r2SCAN + harmonic transition-state theory predicts that missing O atom near the interface of amorphous SiO₂ with amorphous InGaZnO₄ (6.3 Å into the amorphous InGaZnO4 from interface 2, total charge 0, reaction: the O vacancy + H2 → 2 H on its cations) (remark: one path at one site in one model; the products have a lower arrangement; only H's modes are counted, with one too many at the saddle; no tunnelling; not checked against measurements) has a reverse H/D kinetic isotope effect at 125 °C of 1.8 and a reverse H/D kinetic isotope effect at 400 °C of 1.3.

r2SCAN + harmonic transition-state theory predicts that a Si dangling bond (backed by two C and one N) near the interface of nitrided SiO2 on 4H-SiC(11-20) (0.6 Å into the 4H-SiC from interface 1, total charge 0, reaction: Si• + HCl → Si-Cl + H) (remark: one path at one site in one model; the products have a lower arrangement; only H's modes are counted; no tunnelling; not checked against measurements) has a reverse H/D kinetic isotope effect at 125 °C of 0.6 and a reverse H/D kinetic isotope effect at 400 °C of 0.9.